First-principles data

| Compound | Space group | Functional | Lowest ω_opt(Γ) (< 0 if imaginary) [cm⁻¹] |
|---|---|---|---|
| TaW5 | No. 12 | EAM (force field) | 121.0 |
| CuBa2Fe2N3 | No. 15 | MACE-MPA-0 (machine-learned potential) | 69.43 |
| MgFeIrSn | No. 216 | MACE-MPA-0 (machine-learned potential) | 117.4 |
| LaCuZnGe2 | I-4m2 | PET-OMat-S (machine-learned potential) | -36.35 |
| InAl2GaSb3As | No. 6 | PET-OMat-S (machine-learned potential) | 29.81 |
| Ta7Pd6 | R-3m | MACE-MPA-0 (machine-learned potential) | 50.01 |
| Al3Sc2In2N7 | No. 139 | PET-OMat-S (machine-learned potential) | -168.7 |
| CoCuAl | No. 156 | DFT (r2SCAN) | 70.94 |